Computed values

Q: What does rev-vdW-DF2//r2SCAN+rVV10 give for a neutral B atom on Ga's site in clean GaN (10-10) facet (in-plane supercell area 1.32 nm²) (remark: r2SCAN+rVV10 missed its lab check)?
A: The surface segregation energy referenced to layer 6, negative if favored is -1.71 eV, the segregation energy from the 6th to the 2nd atomic layer, negative if favorable is -0.58 eV, the segregation energy from the 6th to the 3rd atomic layer, negative if favorable is -0.07 eV and the E_seg(6→4), negative = favourable is -0.08 eV.

Q: What does HSE06-D3(BJ)//r2SCAN+rVV10 give for a neutral Zn atom on In's site in clean InP (110) facet (in-plane supercell area 1.47 nm²) (remark: r2SCAN+rVV10 missed its lab check; its electronic state is in doubt; may include the trapping of the dopant's carrier)?
A: The surface segregation energy referenced to layer 6, negative if favored is -0.47 eV, the segregation energy from the 6th to the 2nd atomic layer, negative if favorable is -0.25 eV, the segregation energy from the 6th to the 3rd atomic layer, negative if favorable is -0.05 eV and the E_seg(6→4), negative = favourable is -0.03 eV.

Task: estimate the rev-vdW-DF2//r2SCAN+rVV10 result for a neutral In atom on Ga's site in clean GaN (10-10) facet (in-plane supercell area 1.32 nm²) (remark: r2SCAN+rVV10 missed its lab check).
Answer: surface segregation energy referenced to layer 6, negative if favored -0.31 eV, segregation energy from the 6th to the 2nd atomic layer, negative if favorable 0.02 eV, segregation energy from the 6th to the 3rd atomic layer, negative if favorable -0.13 eV and E_seg(6→4), negative = favourable -0.01 eV

Q: What does RPBE//r2SCAN+rVV10 give for a neutral C atom on Si's site in H-covered Si(110) (1.25 nm² cell) (remark: r2SCAN+rVV10 missed its lab check)?
A: The surface segregation energy referenced to layer 6, negative if favored is -1.26 eV, the segregation energy from the 6th to the 2nd atomic layer, negative if favorable is -0.40 eV, the segregation energy from the 6th to the 3rd atomic layer, negative if favorable is -0.09 eV and the E_seg(6→4), negative = favourable is -0.04 eV.

Task: estimate the rev-vdW-DF2//r2SCAN+rVV10 result for a neutral Sb atom on Si's site in Cl-covered Si(110) (1.25 nm² cell) (remark: r2SCAN+rVV10 missed its lab check; includes the strain of a crowded layer).
Answer: surface segregation energy referenced to layer 6, negative if favored -0.11 eV, segregation energy from the 6th to the 2nd atomic layer, negative if favorable 0.04 eV, segregation energy from the 6th to the 3rd atomic layer, negative if favorable -0.02 eV, E_seg(6→4), negative = favourable -0.05 eV and segregation energy from the sixth atomic layer to the top atomic layer, with that site's Cl gone to the gas as ½ Cl2 (negative if favourable) 0.05 eV

Task: estimate the RPBE//r2SCAN+rVV10 result for a neutral S atom on N's site in clean GaN (10-10) facet (in-plane supercell area 1.32 nm²) (remark: r2SCAN+rVV10 missed its lab check; the reference has a trapped carrier, so it depends on that one's depth).
Answer: surface segregation energy referenced to layer 6, negative if favored -2.69 eV, segregation energy from the 6th to the 2nd atomic layer, negative if favorable -0.77 eV, segregation energy from the 6th to the 3rd atomic layer, negative if favorable -0.77 eV and E_seg(6→4), negative = favourable -0.20 eV

Task: estimate the RPBE//r2SCAN+rVV10 result for a neutral Al atom on Ga's site in pristine GaN(10-10) surface with +3.0% strain applied in the surface plane (in-plane supercell area 1.40 nm²) (remark: r2SCAN+rVV10 missed its lab check).
Answer: surface segregation energy referenced to layer 6, negative if favored 0.39 eV, segregation energy from the 6th to the 2nd atomic layer, negative if favorable -0.07 eV, segregation energy from the 6th to the 3rd atomic layer, negative if favorable 0.05 eV and E_seg(6→4), negative = favourable 0.01 eV

Q: What does RPBE//r2SCAN+rVV10 give for a neutral C atom on N's site in clean InN (10-10) facet (in-plane supercell area 1.61 nm²) (remark: r2SCAN+rVV10 missed its lab check)?
A: The surface segregation energy referenced to layer 6, negative if favored is -0.42 eV, the segregation energy from the 6th to the 2nd atomic layer, negative if favorable is -0.39 eV, the segregation energy from the 6th to the 3rd atomic layer, negative if favorable is -0.11 eV and the E_seg(6→4), negative = favourable is -0.11 eV.

Q: What does r2SCAN+rVV10 give for a neutral Ga atom on Si's site in chlorine-passivated silicon (110) surface (in-plane supercell area 1.25 nm²) (remark: this method missed its lab check; includes the strain of a crowded layer)?
A: The surface segregation energy referenced to layer 6, negative if favored is 0.10 eV, the segregation energy from the 6th to the 2nd atomic layer, negative if favorable is 0.02 eV, the segregation energy from the 6th to the 3rd atomic layer, negative if favorable is -0.04 eV, the E_seg(6→4), negative = favourable is -0.05 eV and the segregation energy from the sixth atomic layer to the top atomic layer, with that site's Cl gone to the gas as ½ Cl2 (negative if favourable) is 1.12 eV.

Task: estimate the RPBE//r2SCAN+rVV10 result for a neutral Ca atom on Ga's site in clean GaN (10-10) facet (in-plane supercell area 1.32 nm²) (remark: r2SCAN+rVV10 missed its lab check; includes a rearrangement of the surface).
Answer: surface segregation energy referenced to layer 6, negative if favored -2.54 eV

Task: estimate the r2SCAN+rVV10 result for a neutral O atom on N's site in pristine GaN(10-10) surface with +3.0% strain applied in the surface plane (in-plane supercell area 1.40 nm²) (remark: this method missed its lab check; may include the trapping of the dopant's carrier).
Answer: surface segregation energy referenced to layer 6, negative if favored -1.53 eV, segregation energy from the 6th to the 2nd atomic layer, negative if favorable -0.32 eV and segregation energy from the 6th to the 3rd atomic layer, negative if favorable -0.52 eV

Task: estimate the RPBE//r2SCAN+rVV10 result for a neutral Sn atom on Ge's site in hydrogen-passivated germanium (110) surface (in-plane supercell area 1.36 nm²) (remark: r2SCAN+rVV10 missed its lab check).
Answer: surface segregation energy referenced to layer 6, negative if favored 0.01 eV, segregation energy from the 6th to the 2nd atomic layer, negative if favorable -0.06 eV, segregation energy from the 6th to the 3rd atomic layer, negative if favorable -0.02 eV and E_seg(6→4), negative = favourable -0.01 eV

Q: What does RPBE//r2SCAN+rVV10 give for a neutral Mg atom on Ga's site in pristine GaN(10-10) surface with +3.0% strain applied in the surface plane (in-plane supercell area 1.40 nm²) (remark: r2SCAN+rVV10 missed its lab check; a carrier lies partly on the slab's underside; its electronic state is in doubt; may include the trapping of the dopant's carrier)?
A: The surface segregation energy referenced to layer 6, negative if favored is -0.70 eV, the segregation energy from the 6th to the 2nd atomic layer, negative if favorable is 0.16 eV, the segregation energy from the 6th to the 3rd atomic layer, negative if favorable is -0.34 eV and the E_seg(6→4), negative = favourable is -0.01 eV.

Q: What does RPBE//r2SCAN+rVV10 give for a neutral Pb atom on Si's site in H-covered Si(110) (1.25 nm² cell) (remark: r2SCAN+rVV10 missed its lab check)?
A: The surface segregation energy referenced to layer 6, negative if favored is 0.06 eV, the segregation energy from the 6th to the 2nd atomic layer, negative if favorable is -0.16 eV, the segregation energy from the 6th to the 3rd atomic layer, negative if favorable is -0.04 eV and the E_seg(6→4), negative = favourable is -0.02 eV.

Task: estimate the RPBE//r2SCAN+rVV10 result for a neutral Si atom on Ge's site in Cl-covered Ge(110) (1.36 nm² cell) (remark: r2SCAN+rVV10 missed its lab check; includes the strain of a crowded layer).
Answer: surface segregation energy referenced to layer 6, negative if favored -0.40 eV, segregation energy from the 6th to the 2nd atomic layer, negative if favorable -0.07 eV, segregation energy from the 6th to the 3rd atomic layer, negative if favorable 0.00 eV and E_seg(6→4), negative = favourable 0.00 eV

Q: What does RPBE//r2SCAN+rVV10 give for a neutral B atom on Ge's site in chlorine-passivated germanium (110) surface (in-plane supercell area 1.36 nm²) (remark: r2SCAN+rVV10 missed its lab check; includes the strain of a crowded layer)?
A: The surface segregation energy referenced to layer 6, negative if favored is -0.54 eV, the segregation energy from the 6th to the 2nd atomic layer, negative if favorable is -0.25 eV, the segregation energy from the 6th to the 3rd atomic layer, negative if favorable is -0.09 eV, the E_seg(6→4), negative = favourable is -0.07 eV and the segregation energy from the sixth atomic layer to the top atomic layer, with that site's Cl gone to the gas as ½ Cl2 (negative if favourable) is 0.65 eV.